At the DFT (r2SCAN) level, C interstitial migration in Ti2AlN in P63/mmc (C substitutional on a N site by kick-out in the ground state, highest saddle of 3D migration, C coordinated by 1 N) shows a shortest C-N interatomic distance of 1.39 Å, a separation of the carbon atom from the closest ideal C-neighboring nitrogen lattice site of 1.10 Å and a jump length of C of 2.07 Å.